formula; space group; system; method; result; experimental value
orthorhombic Co₆Ge₂B(011) surface; Amm2, #38; -; r²SCAN; "O adsorption energy (r2SCAN) 0.01 eV; N adsorption energy (r2SCAN) -0.08 eV; E_ads(N) − E_ads(O) (r2SCAN) -0.085 eV"; -
o-Zr₃N₄; -; -; r²SCAN; "density 6.30 g/cm^3; energy above the convex hull of competing phases -28 meV per atom; cohesive energy E_c 6.98 eV per atom"; Zr3N4 (cubic (c-Zr3N4), I-43d): density = 7.15 g/cm³
epsilon-NiIn; P6/mmm; (30-31) surface, no spin; r²SCAN; E_vac − E_F 4.31 eV; -
tetragonal Ga₆Y; P4/nbm, #125; -; r²SCAN; "elongation of the Wulff shape 1.26; flatness of the equilibrium crystal shape 1; Wulff-averaged surface energy 0.83 J/m²; 5 nm particle formation energy -0.221 eV per atom; Wadell sphericity of the Wulff polyhedron 0.94"; -